Calculated properties

With rev-vdW-DF2//r2SCAN+rVV10, we obtain for the reaction OH(surface) + HBr(g) → Br(surface) + H2O(g) on hydroxylated m-HfO2(001) [7.6 bridging OH nm⁻², 1.9 OH nm⁻² → Br] (periodic surface cell, 1.05 nm² in area) (remark: not checked against measurements) a mean reaction energy (from zero up to this coverage) of 0.00 eV and a mean reaction energy (from 0.9 per nm² up to this coverage) of 0.05 eV.
Calculations on the reaction N(surface) + 3/2 F2(g) → 3 F(surface) + 1/2 N2(g) on rearranged form of amorphous Si3N4 with F and NH, after replacing 3.4 N per nm² by 3 F each (periodic surface cell, 1.16 nm² in area) with RPBE//r2SCAN+rVV10 (remark: not checked against measurements; a rebuilt layer, which a real surface needn't reach; its edge-sharing tetrahedra may be unusually reactive; one patch of a glass that a learned potential made) yield a mean reaction energy (from zero up to this coverage) of -10.59 eV.
With rev-vdW-DF2//r2SCAN+rVV10, we obtain for the reaction Br(g) → Br(surface) on initially unpassivated, dimerized silicon (100) in the buckled p(2×2) structure, after adsorbing 13.5 bromine atoms per nm² (periodic surface cell, 1.18 nm² in area) (remark: r2SCAN+rVV10 missed its lab check on metals; a rebuilt layer, which a real surface needn't reach) a mean reaction energy (from zero up to this coverage) of -2.83 eV.
With RPBE//r2SCAN+rVV10, we obtain for the reaction HBr(g) → Br(surface) + 1/2 H2(g) on initially bare Al(110), after adsorbing 1.1 Br per nm² (0.90 nm² cell) (remark: r2SCAN+rVV10 missed its lab check) a mean reaction energy (from zero up to this coverage) of -1.32 eV.
Calculations on the reaction 1/2 O2(g) → O(surface) on initially bare Cu(111), after adsorbing 6.1 O per nm² (0.66 nm² cell) with r2SCAN+rVV10 (remark: this method missed its lab check) yield a mean reaction energy (from zero up to this coverage) of -1.78 eV and a mean reaction energy (from 4.6 per nm² up to this coverage) of -1.44 eV.